First-principles data

Crystal, Space group, System, Theory, Remark, Result
AlGa2InO6, No. 15, -, SevenNet-0 (machine-learned potential), without LO-TO splitting, highest Γ-point phonon frequency 707 cm-1
Co2CaSiP(100) surface, No. 107, 3.8 Å film, r2SCAN+rVV10, -, D(E) averaged from about 0.2 eV below to about 0.2 eV above EF 0.684 states/eV per atom
Ti4SiC2Sb, No. 187, -, DFT (r2SCAN), -, a 3.142 angstrom; unit cell dimension c 12.99 angstrom
ZnCoRuTa, No. 216, "point defect Pt_Ru, 1 in 8", r2SCAN+rVV10, -, D(E) averaged from about 0.4 eV below to about 0.4 eV above EF 0.419 states/eV per atom
NbNaK2Se4(001) surface, No. 121, 10.9 Å film, hybrid DFT (HSE06), -, mean nearest-neighbor separation 2.689 angstrom; extent of the slab's atomic coordinates along the surface normal 10.20 angstrom; smallest interatomic separation 2.380 angstrom
CuC4N2H4Cl2, No. 12, "isolated sheet, 1 layer", r2SCAN+D3(BJ), -, electron affinity (EA) 4.6 eV
Ca2Pd4AlGe3, P-4m2, "neutral Pd vacancy (site 3 of 3), 30-atom cell", DFT (PBEsol), -, D(E) averaged from about 0.4 eV below to about 0.4 eV above EF 0.512 states/eV per atom
chalcopyrite AgGaS2, I-42d, "W substituting for Ga, 1 in 10", v2-sregTM, -, total spin magnetic moment of the cell 1.034 μ_B; largest on-site spin moment 0.662 μ_B